Calculated properties

Calculations on I-42d AgGaS2(110) on Fd-3m Si(110) with r2SCAN+rVV10 with HSE06 band edges yield a valence-band offset (film minus the substrate) of -1.15 eV and a conduction-band offset (film minus the substrate) of 0.00613 eV.
Calculations on a hexagonal MgTe(101̄0)/trigonal MgAl₂C₂(0001) heterostructure with r2SCAN+rVV10 with HSE06 band edges yield a valence-band offset (film minus the substrate) of -0.608 eV and a conduction-band offset (film minus the substrate) of -0.0207 eV.
Calculations on a rhombohedral NaRhO₂(0001)/trigonal HfSe₂(0001) heterostructure with r2SCAN+rVV10 with HSE06 band edges yield a valence-band offset (film minus the substrate) of -0.310 eV and a conduction-band offset (film minus the substrate) of 1.94 eV.
With r2SCAN+rVV10 with HSE06 band edges, we obtain for a stannite-type Ag₂ZnSnS₄(001)/tetragonal InGaP₂(001) [zincblende (100)] heterostructure a valence-band offset (film minus the substrate) of -1.02 eV and a conduction-band offset (film minus the substrate) of -1.47 eV.